At the r2SCAN with HSE06 band edges level, sodium at an interstitial site in normal spinel MgAl$_2$O$_4$ (in the growth that favours it most, with chemical potentials relative to the elements of -0.04 eV for Na) (remark: a lower state may be missing; not checked against measurements) shows an E$_f$(q = +1, E$_F$ = E$_{VBM}$) of -1.35 eV and a formation energy (E$_F$ = E$_g$/2) of 2.24 eV.